r2SCAN run on In5N2Sb3 (Immm, no. 71) finished: formation energy from the elements = 0.3 eV per atom
mBEEF run on Pb3S2Te (P-3m1, no. 164), P-3m1 atomic arrangement with 17% mixed pairs (remark: doubtful: it includes the strain energy of another functional's geometry) finished: formation energy from the elements = -0.5 eV per atom
MACE-MPA-0 (machine-learned potential) run on Ga3SbAs4 (P3m1, no. 156) finished: formation energy from the elements = -0.2 eV per atom
BEEF-vdW run on CuIn3As2S2 (P-4m2, no. 115) finished: formation energy from the elements = -0.3 eV per atom